- cubic perovskite BaMoO3, (211) surface: r2SCAN surface energy 1.37 J m⁻²